Calculated properties

Sc5Co4Cu (space group P4/mmm) by r2SCAN => magnetic moment 0.1 μB/atom